CdHgZn2Se4 [Pmm2], In substituting for Hg, 1 in 4 by MACE-MPA-0 (machine-learned potential) -> substitution energy E_sub -0.41 eV